Calculated properties

Formula	Functional	Remark	Result	lab value
DyH2(111) (Fm-3m)/CoGa3(100) (P42/mnm) interface	r2SCAN+rVV10	-	work of separation per unit area 1.80 J m-2; shortest nearest-neighbor distance across the interface 2.63 Å; Φ(DyH2) − Φ(CoGa3) -1.69 eV	-
Pb on InGaP2(110)	r2SCAN with HSE06 band edges	this method failed a lab check: a barrier's change between two contacts on one III–V crystal; this method failed a lab check: a barrier's change between two nitrides or other such compounds on Si or Ge	n-SBH 1.05 eV; p-SBH 0.683 eV	-
NdPdBi(110) (F-43m) covered by CuS2(110) (Pa-3)	r2SCAN+rVV10 with HSE06 band edges	this method failed a lab check: a barrier's change between two metals on one substrate; 4f levels left out	n-SBH 0.439 eV; p-SBH -0.225 eV	-
Ti(10-10)/1L SnSe contact	r2SCAN+rVV10	the sheet didn't stay whole	Wad (unrelaxed) 2.97 J m-2; out-of-plane spacing between the 2D layer and the electrode 1.62 Å; contact work function 3.93 eV; change in E_vac after adding the 2D layer 0.0348 eV	-
Cd/Si(111) interface	r2SCAN with HSE06 band edges	this method failed a lab check: a barrier's change between two contacts on one III–V crystal; this method failed a lab check: a barrier's change between two nitrides or other such compounds on Si or Ge	n-SBH 0.826 eV; p-SBH 0.293 eV	Cd on Si: Schottky barrier for electrons 0.78 eV (n-type Si, electrochemically deposited polycrystalline metal, I-V)
Au(111) (Fm-3m)/BiVO4(010) (Pbcn) interface, fit 2	r2SCAN+rVV10	this method failed a lab check: work of separation	work of separation per unit area 0.642 J m-2	-
Pt/SiGe(001) interface	r2SCAN	-	interface energy per unit area -4.13 J m-2	-
Pnma LaAsTe(001) on P4/nmm PbClF(001)	r2SCAN+rVV10 with HSE06 band edges	-	barrier height for holes going from LaAsTe to PbClF 3.36 eV; barrier height for electrons going from PbClF to LaAsTe -0.475 eV	-